DFT results

r2SCAN, of the electrons alone, at long wavelengths run on Ti2NdNaO6 (space group Cmcm, no. 63) finished: index of refraction = 2.404, linear birefringence = 0.108
isotropic Eliashberg theory in PBEsol run on CuAl2-type In2Cu finished: isotropic Eliashberg Tc = 0.5 K
PET-OMAD, anharmonic (SCPH) (on a structure that the potential relaxed and DFT didn't) run on BiKF6 (space group R-3, no. 148), temperature: 300 finished: lowest static mode wavenumber in the superlattice at room temperature from SCPH using a machine-learned force field = 5 1/cm, SCPH static frequency of the lowest cell-doubling phonon at room temperature with an MLIP = 5 1/cm, degree of anharmonicity σ at room temperature from SCPH with a machine-learning potential = 0.35, MLIP-based SCPH lattice vibrational free energy at room temperature = -17.2 meV per atom
DFT-r2SCAN run on Li2CuSiP (space group Amm2) finished: crystal density = 2.88 g cm⁻³, decomposition energy (negative if stable) = 268 meV per atom, cohesive energy (E_coh) = 3.26 eV/atom, density of states at the Fermi energy = 0.21 per eV per atom
PBEsol with the coupling to phonons run on LaRhSi (space group P213) finished: Sommerfeld coefficient = 2.99 mJ/(mol K²)
optB86b-vdW run on rhombohedral CuI (space group R-3m) finished: heat of formation = -0.12 eV/atom; vs measured: CuI (F-43m): formation enthalpy = -67.9 kJ/mol (298.15 K)
DFT-r2SCAN run on Ni3B (space group Pnma, no. 62) finished: current spin polarization P (majority minus minority) = 0.0 %, smallest principal plasma frequency = 2.73 eV, largest principal plasma frequency = 3.82 eV, ρ × λ = 10.9 10⁻¹⁶ Ω m², ρλ along the best axis = 8.8 10⁻¹⁶ Ω m², ρ0λ along the worst transport axis = 17.1 10⁻¹⁶ Ω m²
DFT-PBEsol run on ordered LiHg0.5Cd0.5 (space group F-43m, no. 216) finished: electron-phonon-coupling-weighted log-average phonon energy = 7.6 meV, intrinsic London penetration depth = 34 nm, clean-limit coherence length = 1433 nm, λ⟨ω²⟩ = 156 meV²
DFT-r2SCAN run on LiNaTe (space group P63mc, no. 186) finished: total magnetic moment per atom = 0.00 μB per atom
DFT-PBEsol run on NaAsS2 (space group C2/c, no. 15) finished: total magnetic moment per atom = 0.00 μB per atom
PBEsol, harmonic run on BePdSi3 (space group P3m1, no. 156) finished: lowest Γ-point optical phonon frequency (PBEsol, negative if imaginary) = 39 1/cm, PBEsol wavenumber of the highest mode at q = 0 with no LO-TO correction = 527 1/cm, lowest phonon frequency at cell-doubling q-points (PBEsol, negative if imaginary) = -31 1/cm, PBEsol frequency of the most unstable phonon mode (negative, or 0 if no mode is unstable) = -31 1/cm, ω_max (PBEsol phonons) = 537 1/cm
DFT-PBE run on Be2ZrGe2 (space group I4/mmm, no. 139) finished: crystal density = 5.78 g cm⁻³, decomposition energy (negative if stable) = 308 meV per atom, cohesive energy (E_coh) = 4.32 eV/atom, density of states at the Fermi energy = 0.29 per eV per atom